Computed values

DFT (r2SCAN) gives Ni9GeAs2 (No. 123) a ρ × λ (worst axis) of 20.8 ×10⁻¹⁶ Ω m². DFT (r2SCAN) predicts that Pd9Ge2Bi (P4/mmm) has a ρ × λ (worst axis) of 40.2 ×10⁻¹⁶ Ω m². DFT (r2SCAN) gives Sn2Ca3N2 (No. 139) a ρ × λ (worst axis) of 66.1 ×10⁻¹⁶ Ω m². DFT (r2SCAN) predicts that SmCuGa3 (I4mm) has a ρ × λ (worst axis) of 22.1 ×10⁻¹⁶ Ω m². DFT (r2SCAN) gives Zn5Sc3 (No. 139) a ρ × λ (worst axis) of 34.2 ×10⁻¹⁶ Ω m². r2SCAN+rVV10 gives Sc2LiRb3Cl9 (No. 164) a ρ × λ (worst axis) of 320 ×10⁻¹⁶ Ω m² and a transport spin polarization of 100 %. DFT (r2SCAN) gives Ni2BaSb2 (No. 139) a ρ × λ (worst axis) of 18.5 ×10⁻¹⁶ Ω m². DFT (r2SCAN) predicts that GaNi2Ca2 (No. 71) has a ρ × λ (worst axis) of 35.4 ×10⁻¹⁶ Ω m².